{"compound": "gahnite (zinc aluminate)", "method": "DFT-PBEsol", "lowest zone-center optical phonon frequency (negative if imaginary) [cm⁻¹]": 188.9}
{"compound": "ordered Sb2Se0.5Te2.5", "system": "two-dimensional structure, +2% biaxial strain in its plane", "method": "DFT-PBE", "lowest zone-center optical phonon frequency (negative if imaginary) [cm⁻¹]": 34.46}
{"compound": "MgBaSe2O7", "space_group": "Ama2", "method": "SevenNet-0+D3(BJ) (machine-learned potential)", "lowest zone-center optical phonon frequency (negative if imaginary) [cm⁻¹]": -165.8}
{"compound": "ordered GaP0.5As0.5", "space_group": "Pmn21", "system": "-2% biaxial strain in the (001) plane", "method": "DFT-r2SCAN", "lowest zone-center optical phonon frequency (negative if imaginary) [cm⁻¹]": 76.03, "average high-frequency dielectric constant": 10.20, "mean long-wavelength refractive index": 3.193}
{"compound": "rhombohedral aluminum carbide", "method": "SevenNet-l3i5 (machine-learned potential)", "lowest zone-center optical phonon frequency (negative if imaginary) [cm⁻¹]": 168.2}
{"compound": "TaSiC2", "space_group": "P3m1", "method": "PET-OMat-S (machine-learned potential)", "lowest zone-center optical phonon frequency (negative if imaginary) [cm⁻¹]": 50.77}
{"compound": "sodium peroxide (NaO)", "space_group": "P42/mmc", "method": "DFT (LDA)", "remark": "doubtful: the k-mesh, or the interpolation on it, may be too coarse", "lowest zone-center optical phonon frequency (negative if imaginary) [cm⁻¹]": 128.0}
{"compound": "ordered In0.8Ga0.2P", "space_group": "I-4m2", "method": "PET-OMAD-S (machine-learned potential)", "lowest zone-center optical phonon frequency (negative if imaginary) [cm⁻¹]": 53.86}